DFT results

Q: What does DFT-LDA give for Ga3AlAs4 [Cm] (-4.5% biaxial strain in the (010) plane)?
A: The lattice constant a is 14.11 Å, the lattice constant b is 4.125 Å, the lattice constant c is 6.561 Å, the density is 5.263 g/cm³, the mean distance to the nearest neighbour is 2.382 Å and the shortest distance from Ga to its first shell of neighbours is 2.381 Å.

Q: What does DFT (r2SCAN) give for SrPbTi2O6 [Amm2, No. 38]?
A: The electron effective mass is 0.80 m_e.

Task: estimate the MACE-MPA-0 (machine-learned potential) result for Y3ScNi4Sb4 [P-43m].
Answer: lowest optical phonon at the zone centre (negative if imaginary) 88.62 cm⁻¹

Task: estimate the DFT-LDA result for FeNiO2 [C2/m] (+1% uniaxial strain along [010]).
Answer: magnetic moment 0.00 μB/atom

Task: estimate the PET-OMat-S (machine-learned potential) result for ordered Sn0.25Ge0.5Si0.25 [Cm, No. 8] (under uniaxial strain of +1.5% in the [100] direction).
Answer: volume 26.1 Å³/atom

Task: estimate the DFT (r2SCAN) result for an ultrathin sheet of ordered GeSe0.5S0.5 (remark: doubtful: it includes the strain energy of another functional's geometry).
Answer: formation energy -0.12 eV/atom

Task: estimate the PET-OMAD-S+D3(BJ) (machine-learned potential) result for Sc2AlN3 [Immm, No. 71].
Answer: energy relative to the C2/m order with 44% unlike pairs 20.95 meV/atom

Q: What does DFT (PBE) give for Ni4N [Pm-3m]?
A: The density of states within about 0.2 eV of the Fermi level is 1.580 states/eV per atom, the spin polarisation near the Fermi level is -61.64 % and the largest spin moment on one atom is 0.710 μB.

Task: estimate the DFT (PBE) result for MnSnBi [Fmmm, No. 69] ((010) biaxial strain, ε = -2.25%).
Answer: longest distance from Mn to its first shell of neighbours 2.964 Å and strain normal to the (010) plane 1.770 %

Task: estimate the DFT (PBE) result for Pd2Pt3Ni3 [Pmmm, No. 47] (lattice parameters set to Fe2Pt3Ni3 values).
Answer: density of states within about 0.2 eV of the Fermi level 1.550 states/eV per atom, spin polarisation near the Fermi level -38.84 % and largest spin moment on one atom 0.683 μB

Q: What does GFN1-xTB (tight binding) give for In4GaAlN6 [P3m1, No. 156]?
A: The bulk modulus is 82 GPa.

Task: estimate the PBE+D3(BJ) result for NbMo2VS8 [P-6m2, No. 187].
Answer: density 4.708 g/cm³, mean distance to the nearest neighbour 2.401 Å, lattice constant a 3.185 Å, lattice constant c 23.77 Å and mean distance from the Nb site to its 6 nearest neighbours 2.441 Å

Task: estimate the MACE-MPA-0 (machine-learned potential) result for ordered Mg0.5Cd0.5CuO2 [Pm, No. 6].
Answer: bulk modulus 106 GPa

Q: What does DFT (PBEsol) give for a sheet of PbO (+1.5% biaxial strain in its plane)?
A: The mean distance to the nearest neighbour is 2.227 Å, the height between the outermost atoms is 2.681 Å, the shortest distance from Pb to its first shell of neighbours is 2.227 Å and the longest distance from Pb to its first shell of neighbours is 2.490 Å.

Task: estimate the DFT (PBEsol) result for Al3AsSb2 [I-4m2, No. 119].
Answer: bulk modulus 59 GPa

Task: estimate the DFT (PBEsol) result for Fe2Co3Ga [P4/mmm] (-1.5% biaxial strain in the (100) plane) (remark: doubtful).
Answer: energy relative to the unstrained cell 3.834 meV/atom

Task: estimate the PET-MAD-S 1.6 (machine-learned potential) result for Rb2Mg2SbBi [P4mm, No. 99].
Answer: volume 34.8 Å³/atom

Q: What does DFT (PBE) give for HfNbO4 [P-4m2, No. 115] (under uniaxial strain of -1.2% in the [110] direction)?
A: The density of states within about 0.2 eV of the Fermi level is 0.662 states/eV per atom, the energy relative to the unstrained cell is 1.814 meV/atom and the uniaxial stress, positive in tension is -4.225 GPa.

Task: estimate the rev-vdW-DF2 result for GaGe2SbS5 [P3m1, No. 156].
Answer: volume 20.7 Å³/atom

Task: estimate the PBE+U result for Ag2ZnV2F14 [C2/m, No. 12].
Answer: largest spin moment on one atom 1.020 μB

Q: What does PBE0@PBE give for Hf2ZrS2Se4 [Cm, No. 8]?
A: The computed smallest direct gap is 2.340 eV.

Task: estimate the DFT (PBEsol) result for PtCd2 [Fm-3m, No. 225].
Answer: elastic constant C44 15.19 GPa

Task: estimate the WC result for PtCo3Ge2Si2 [Pm, No. 6] (under uniaxial strain of +1% in the [001] direction).
Answer: density of states within about 0.2 eV of the Fermi level 0.383 states/eV per atom

Q: What does SCAN give for AuBiSe2 [P3m1, No. 156] (remark: doubtful: it includes the strain energy of another functional's geometry)?
A: The formation energy is 0.04 eV/atom.

Q: What does optB88-vdW give for AgNi2Al [F-43m] (at 3 GPa)?
A: The volume is 12.9 Å³/atom.

Task: estimate the DFT (r2SCAN) result for tetragonal CsO2 [I4/mmm] (-1.2% biaxial strain in the (001) plane).
Answer: lowest optical phonon at the zone centre (negative if imaginary) 147.5 cm⁻¹

Task: estimate the DFT (PBE) result for GaAl2As3 [I-4m2] (+2% biaxial strain in the (001) plane).
Answer: energy relative to the unstrained cell 5.912 meV/atom and mean in-plane stress, positive in tension 1.994 GPa

Task: estimate the DFT (PBE) result for ordered Zr0.5Ti0.5Ge [P2/m, No. 10].
Answer: volume 18.0 Å³/atom

Task: estimate the MACE-MPA-0 (machine-learned potential) result for Rh3Cu3Al2 [R-3m, No. 166].
Answer: lowest optical phonon at the zone centre (negative if imaginary) 66.30 cm⁻¹

Task: estimate the DFT (PBE) result for ζ-FeZn13 (ε_biax = +2% in the (001) plane, all other strains zero).
Answer: magnetic moment 0.05 μB/atom

Task: estimate the DFT (PBEsol) result for ordered Hf0.25Zr0.25Ti0.5GeSi [C222, No. 21] (under uniaxial strain of -1.5% in the [010] direction).
Answer: volume 15.6 Å³/atom

Q: What does DFT (PBEsol) give for Ba3ZrTi2O9 [P4mm] (-3.6% biaxial strain in the (001) plane, other dimensions held)?
A: The mean distance to the nearest neighbour is 2.096 Å, the shortest distance from Ba to its first shell of neighbours is 2.723 Å and the longest distance from Ba to its first shell of neighbours is 3.043 Å.